First-principles data

When In3PAs2 in I-4m2, #119 (-1.5% equibiaxial strain in (001)) is calculated with SevenNet-l3i5 (machine-learned potential) (remark: without LO-TO splitting), the top zone-centre optical mode is 315 cm^-1.

When CdAl11 in Amm2 is calculated with PET-OMat-S (machine-learned potential) (remark: without LO-TO splitting), the top zone-centre optical mode is 299 cm^-1.

When ordered Ga0.5Al0.5P in P-4m2, #115 is calculated with MACE-MPA-0 (machine-learned potential) (remark: without LO-TO splitting), the top zone-centre optical mode is 438 cm^-1.

When MoNbS2Se2 in P-6m2, #187 is calculated with GFN1-xTB (tight binding) (remark: without LO-TO splitting), the top zone-centre optical mode is 380 cm^-1.